We ran DFT-LDA on Pb$_3$HfZr$_2$O$_9$ [P3m1] and found that its calculated energy gap is 3.0 eV. When LaScAl$_2$O$_6$ [I$\bar{4}$2m] (at 1.5 gigapascals) is calculated with optB86b-vdW+U, the calculated energy gap is 3.1 eV. When stannite copper manganese tin sulfide [I$\bar{4}$2m] (biaxial ε$_∥$ = +1%, (110) plane) is calculated with DFT (PBEsol), the calculated energy gap is 0.0 eV. Experiment gives unstrained Cu2MnSnS4 (stannite, I-42m) a band gap of 1.59 eV (direct). We ran DFT (PBE) on Fe5Co4Pd [P4/mmm] (-1% biaxial strain in the (001) plane) and found that its calculated energy gap is 0.0 eV. We ran r²SCAN+rVV10 on SiSn [Imm2] and found that its calculated energy gap is 0.0 eV. When CoNiCuAl$_3$ [Cmcm] (at 3 gigapascals) is calculated with r²SCAN+rVV10, the calculated energy gap is 0.0 eV. We ran DFT (PBE) on Tl$_2$InSbS$_4$ [P$\bar{4}$2c] and found that its calculated energy gap is 1.0 eV. When Hf$_2$Ta$_3$C$_5$ [R$\bar{3}$m] (at 3 gigapascals) is calculated with DFT (r2SCAN), the calculated energy gap is 0.0 eV. When C40 chromium disilicide (+3% [0001] uniaxial strain) is calculated with hybrid DFT (HSE06), the calculated energy gap is 1.4 eV. Measurements on unstrained CrSi2 (C40, P6222) find a band gap of 0.35 eV (single crystal). When a 2D form of silver fluoride is calculated with WC, the calculated energy gap is 0.0 eV. When Pb$_2$SbTaO$_6$ [Amm2] is calculated with HSE06@PBE, the calculated energy gap is 1.3 eV. We ran DFT (PBEsol) on Nb$_3$WMo$_3$ [R3m] (biaxial ε$_∥$ = +1%, (0001) plane) and found that its calculated energy gap is 0.0 eV. When CsAgO [I4/mmm] (+2% biaxial strain in the (001) plane) is calculated with hybrid DFT (HSE06), the calculated energy gap is 2.6 eV. When Cs$_2$AuTiF$_6$ [Fm$\bar{3}$m] (at 3 gigapascals) is calculated with rSCAN, the calculated energy gap is 0.0 eV. When trigonal selenium [P3$_2$21] (biaxial ε$_∥$ = +2%, (11$\bar{2}$0) plane) is calculated with PBE+D3(BJ), the calculated energy gap is 0.3 eV. In the lab, unstrained Se (P3121) shows a band gap of 1.8 eV (0 K). We ran RPBE on SiIn [P6$_3$mc] and found that its calculated energy gap is 0.0 eV.